1. monoclinic ZrO2 (P21/c), Ca on Zr's site next to interstitial H, charge 0, spin 1/2, about C1 symmetry, nucleus: Ca with 1 H at 2.21 Å and 7 O at 2.22 to 2.50 Å, part of the defect, 2.5 Å from the atom with the most spin: r2SCAN on HSE06 geometries (remark: this charge is never the stable one; the isotropic part lacks core polarization) A_iso(⁴³Ca) 0.15 MHz, anisotropic ⁴³Ca hyperfine constant b (A∥ = a + 2b) -1.15 MHz
2. w-AlN, Ti at the Al position next to Ca at the Al position, charge +1, spin 1/2, about C1 symmetry, nucleus: Ca with 5 N at 2.16 to 2.84 Å, part of the defect, 2.21 Å from the atom with the most spin: r2SCAN on HSE06 geometries (remark: the isotropic part lacks core polarization) A_iso(⁴³Ca) -9.25 MHz, anisotropic ⁴³Ca hyperfine constant b (A∥ = a + 2b) -8.75 MHz
3. α-Al2O3 (#167), Ca at the Al position, charge +1, spin 1, about C1 symmetry, nucleus: Ca with 6 O at 2.08 to 2.29 Å, part of the defect, 4.08 Å from the atom with the most spin: PBEsol on HSE06 geometries (remark: the isotropic part lacks core polarization) A_iso(⁴³Ca) -5.60 MHz, anisotropic ⁴³Ca hyperfine constant b (A∥ = a + 2b) 1.95 MHz
4. monoclinic HfO2, N at the O position next to Ca at the Hf position, charge +2, spin 1/2, on the O site with 3 Hf at a mean 2.08 Å, about C1 symmetry, nucleus: Ca with 6 O at 2.11 to 2.32 Å and 1 N at 2.49 Å, part of the defect, 2.49 Å from the atom with the most spin: r2SCAN on HSE06 geometries (remark: the isotropic part lacks core polarization) A_iso(⁴³Ca) -1.40 MHz, anisotropic ⁴³Ca hyperfine constant b (A∥ = a + 2b) -0.30 MHz
5. β-Ga2O3, Fe at the Ga position next to Ca at the Ga position, charge +1, spin 3/2, on the Ga site with 6 O at a mean 2.00 Å and the Ga site with 6 O at a mean 2.00 Å, about C1 symmetry, nucleus: Ca with 6 O at 2.14 to 2.35 Å, part of the defect, 3.13 Å from the atom with the most spin: hybrid DFT (HSE06) (remark: the ground state is unsure; the isotropic part lacks core polarization) A_iso(⁴³Ca) -2.12 MHz, anisotropic ⁴³Ca hyperfine constant b (A∥ = a + 2b) -0.49 MHz